RPBE on rescaled r2SCAN geometries run on cubic Pt-Al compound PtAl2 (Fm-3m), argon hopping between interstitial positions, at rest Ar takes a site of Pt and pushes that atom out (remark: not checked against measurements; the lowest interstitial has a host atom off its site, which may take a high barrier to reach; in the undisturbed crystal it would dissolve less, bind to vacancies much more strongly and perhaps move faster; the saddle has a very soft mode, so its vibrations are rough; reaching this path from the most stable site may cost more) finished: migration energy Em for three-dimensional diffusion including r2SCAN ZPE = 1.51 eV
r2SCAN+rVV10 on rescaled r2SCAN geometries run on tetragonal tantalum nitride (Ta4N5) (I4/m), fluorine hopping between interstitial positions, on the way F takes a site of N and pushes that atom out (remark: not checked against measurements; the barrier for three-dimensional diffusion is at rougher settings; one hop wasn't confirmed by a DFT saddle, so a barrier may be higher) finished: activation barrier for 3D migration neglecting zero-point vibrational energy = 3.68 eV, migration energy Em for three-dimensional diffusion including r2SCAN ZPE = 3.68 eV
r2SCAN+rVV10 on rescaled r2SCAN geometries run on tetragonal iridium oxide (IrO2) (P42/mnm), argon hopping between interstitial positions (remark: not checked against measurements; the small cell strains the saddle, raising its energy) finished: activation barrier for 3D migration neglecting zero-point vibrational energy = 2.85 eV, migration energy Em for three-dimensional diffusion including r2SCAN ZPE = 2.84 eV
RPBE on rescaled r2SCAN geometries run on orthorhombic nickel silicide (Ni2Si) (Pnma), boron hopping between interstitial positions (remark: not checked against measurements; reaching this path from the most stable site may cost more) finished: activation barrier for 3D migration neglecting zero-point vibrational energy = 0.83 eV, migration energy Em for three-dimensional diffusion including r2SCAN ZPE = 0.80 eV
RPBE on rescaled r2SCAN geometries run on MoN (Pnma), F migration by the interstitial mechanism (remark: not checked against measurements; the small cell strains the saddle, raising its energy) finished: activation barrier for 3D migration neglecting zero-point vibrational energy = 2.60 eV, migration energy Em for three-dimensional diffusion including r2SCAN ZPE = 2.58 eV
r2SCAN run on hexagonal vanadium silicide (VSi2) (P6222), sulfur hopping between interstitial positions, on the way S takes a site of Si and pushes that atom out (remark: not checked against measurements; an unconverged hop may be higher; reaching this path from the most stable site may cost more) finished: activation barrier for 3D migration neglecting zero-point vibrational energy = 0.91 eV, activation barrier for 3D migration including zero-point vibrational energy = 0.91 eV
r2SCAN+rVV10 on rescaled r2SCAN geometries run on cubic Ir-Al compound IrAl (Pm-3m), helium hopping between interstitial positions (remark: not checked against measurements; the real crystal is probably full of vacancies, unlike this ideal one) finished: activation barrier for 3D migration neglecting zero-point vibrational energy = 0.94 eV, migration energy Em for three-dimensional diffusion including r2SCAN ZPE = 0.88 eV